According to r2SCAN+rVV10, AsSeF in P21/c has a net magnetic moment μ of 0.00 μB per atom.